DFT results

AlB2-type TiB$_2$; r²SCAN; DOS within ~0.2 eV of E$_F$ 0.129 states/eV per atom
rhombohedral KTiSe$_2$ in #160; GGA-PBEsol; DOS within ~0.2 eV of E$_F$ 0.499 states/eV per atom; mean Fermi speed 2.186 10⁵ m/s; spin polarisation in the vicinity of the Fermi level 35.79 %; largest single-site spin moment (m$_{max}$) 0.604 μ_B
NaCd3 in Pm-3m; AM05; DOS within ~0.2 eV of E$_F$ 0.354 states/eV per atom; G$_{VRH}$ 14.87 GPa; Young's modulus (Voigt–Reuss–Hill average) 39.66 GPa; single-crystal elastic constant C11 52.47 GPa; single-crystal elastic constant C12 33.40 GPa; single-crystal elastic constant C44 20.03 GPa
rhombohedral PbSiSb$_2$ in #160; rev-vdW-DF2; DOS within ~0.2 eV of E$_F$ 0.300 states/eV per atom; mean Fermi speed 5.116 10⁵ m/s
VSe2, sheet, +2.4% biaxial strain in its plane; r²SCAN (remark: not the ground state; doubtful); DOS within ~0.2 eV of E$_F$ 0.495 states/eV per atom
hexagonal BiTaSe$_4$ in #187, under biaxial strain of -1.5% in the (0001) plane; PBE+D3(BJ); DOS within ~0.2 eV of E$_F$ 0.739 states/eV per atom; total energy per atom referenced to zero strain 4.600 meV atom⁻¹; average in-plane normal stress (+ tensile, − compressive) -1.920 GPa
tetragonal MoGeSi in #107, uniaxial strain ∥ [001]: -0.75%; r²SCAN; DOS within ~0.2 eV of E$_F$ 0.080 states/eV per atom
orthorhombic TiWCoAl$_3$ in #38; GGA-PBEsol; DOS within ~0.2 eV of E$_F$ 0.656 states/eV per atom; spin polarisation in the vicinity of the Fermi level -20.87 %; largest single-site spin moment (m$_{max}$) 0.395 μ_B
orthorhombic FeMnPdNi in #47, uniaxially strained by +2% along [010], zero transverse strain; GGA-PBE; DOS within ~0.2 eV of E$_F$ 1.041 states/eV per atom; mean Fermi speed 3.051 10⁵ m/s; spin polarisation in the vicinity of the Fermi level -61.29 %; largest single-site spin moment (m$_{max}$) 3.560 μ_B; total energy per atom referenced to zero strain 2.543 meV atom⁻¹; uniaxial stress σ (positive in tension) 3.275 GPa
tetragonal ordered Mg$_{0.5}$Hg$_{0.25}$Zn$_{0.25}$Se in #99; PBE+D3; DOS within ~0.2 eV of E$_F$ 0.108 states/eV per atom
fcc Ga; GGA-PBEsol; DOS within ~0.2 eV of E$_F$ 0.393 states/eV per atom; mean Fermi speed 16.10 10⁵ m/s; single-crystal elastic constant C11 56.91 GPa; single-crystal elastic constant C12 60.72 GPa; single-crystal elastic constant C44 9.24 GPa
rhombohedral CaLa$_2$HfZn$_4$ in #166, uniaxial strain ∥ [0001]: +2%; LDA; DOS within ~0.2 eV of E$_F$ 0.968 states/eV per atom